DFT results

MACE-MPA-0 (machine-learned potential) run on hcp Ag (P63/mmc), Fe substituting for Ag, 1 in 36 finished: energy of substitution = 1.4 eV
hybrid DFT (HSE06) run on hexagonal SrAuP (P-6m2), barium atom occupying a strontium lattice site (Ba(Sr)) (site 1 of 2), 1 in every 12 substituted finished: DOS near E_F (about ±0.4 eV) = 0.116 states/eV per atom
hybrid DFT (HSE06) run on SrMg2PtGa, (100) film, about 9 Å thick, with Si for the outermost Ga (remark: doubtful) finished: DOS near E_F (about ±0.2 eV) = 0.496 states/eV per atom
DFT (PBEsol) run on triclinic VIr8Ni2 (P-1), copper atom occupying an iridium lattice site (Cu(Ir)) (site 4 of 4), 1 in every 24 substituted finished: DOS near E_F (about ±0.4 eV) = 0.983 states/eV per atom
r2SCAN+SOC run on orthorhombic PtZn3 (Pmmn), (100) surface, 4.4-Å-thick slab finished: DOS near E_F (about ±0.2 eV) = 0.375 states/eV per atom
DFT (r2SCAN) run on rhombohedral RbAlSbH (R3m), (11-20) surface, 4.4-Å-thick slab finished: ionization potential (IP) = 3.8 eV
MS-PBEl run on orthorhombic W2TiMoSe8 (Pmm2), neutral vacancy on the selenium sublattice (V(Se)) (next to 2 Ti and 1 W), periodic cell with 24 atoms (remark: doubtful: the average over energy may be far from the value at the Fermi level itself, and can even change the other way) finished: DOS near E_F (about ±0.4 eV) = 0.160 states/eV per atom
DFT (LDA) run on tetragonal YNi2Al2 (I4/mmm) (remark: doubtful: it includes the strain energy of another functional's geometry) finished: ΔE_f = -0.6 eV per atom
hybrid DFT (HSE06) run on SnSi6Ge7 (Cm), neutral Si vacancy (site 4 of 6), 42-atom cell finished: theoretical E_LUMO − E_HOMO = 0.000 eV
optPBE-vdW run on BaZn2Bi2 (P-3m1), (10-11) surface, 7.2 Å film finished: electron affinity χ = 3.7 eV
DFT (r2SCAN) run on CdP2 (Pna21), Tl substituting for Cd, 1 in 8 finished: lattice constant a = 10.04 Å, unit-cell parameter b = 5.475 Å, c lattice constant = 5.211 Å, average distance from the impurity site to the 4 nearest atoms = 2.751 Å, ΔV_atom/V_atom = 2.038 %
DFT (PBEsol) run on Au3In4Sn2 (P-3m1), Zn substituting for Sn, 1 in 8 finished: DOS near E_F (about ±0.4 eV) = 0.338 states/eV per atom
DFT (PBEsol) run on orthorhombic WRh2Co (Amm2) finished: lattice constant a = 4.236 Å, unit-cell parameter b = 5.365 Å, c lattice constant = 9.212 Å
DFT (LDA) run on monoclinic NiAuSn4 (P21/c), (001) surface, 13.2-Å-thick slab (remark: doubtful: it includes the strain energy of another functional's geometry) finished: surface formation energy = 0.5 J/m^2
mBEEF run on tetragonal Y3ScAg2 (P4/mmm), (110) surface, 10.0-Å-thick slab (remark: doubtful: it includes the strain energy of another functional's geometry) finished: surface formation energy = 0.9 J/m^2
r2SCAN+rVV10 run on monoclinic SnSi4 (C2/c), bismuth atom occupying a silicon lattice site (Bi(Si)) (site 2 of 4), 1 in every 24 substituted (remark: doubtful) finished: energy of substitution = 1.1 eV
DFT (PBEsol) run on Ca4LaSe5, (001) film, around 15 Å thick, {100} surface in the parent cubic setting, substitutional Zn on the outermost Ca sites (remark: doubtful) finished: workfunction = 5.3 eV
PBEsol+DMFT run on tetragonal Fe5Al3B2 (P4/mbm), oxygen atom occupying a boron lattice site (O(B)), with 12.5% oxygen finished: largest persistent d-electron local moment in the paramagnet = 0.770 μ_B, maximum instantaneous local moment of a d shell = 1.855 μ_B
DFT (r2SCAN) run on monoclinic PbCd4S3Se2 (C2/m), zinc atom occupying a cadmium lattice site (Zn(Cd)) (next to 3 S and 3 Se), 1 in every 12 substituted finished: energy of substitution = 0.3 eV
MS0 run on monoclinic Hf4SnSe10 (C2/m), neutral vacancy on the selenium sublattice (V(Se)) (site 3 of 5), periodic cell with 30 atoms finished: theoretical max. energy gap near E_F = 0.267 eV, theoretical E_LUMO − E_HOMO = 0.077 eV
DFT (r2SCAN) run on tetragonal Ti4TaCo5 (P4/mmm) finished: theoretical energy gap = 0.0 eV
DFT (LDA) run on triclinic FrCs3H4O4 (P1) (remark: doubtful: it includes the strain energy of another functional's geometry) finished: E_mix (ref. FrHO and CsHO, both Cmc21) = 1.121 meV atom⁻¹
DFT (PBEsol) run on PtAg2, (10-11) film, around 11 Å thick, {511} surface in the parent cubic setting, substitutional Au on the outermost Ag sites finished: DOS near E_F (about ±0.2 eV) = 0.400 states/eV per atom
DFT (PBEsol) run on monoclinic Ti4Mo2Si5 (C2/c), antimony atom occupying a silicon lattice site (Sb(Si)) (next to 4 Mo, 3 Si and 3 Ti), 1 in every 20 substituted finished: DOS near E_F (about ±0.4 eV) = 0.526 states/eV per atom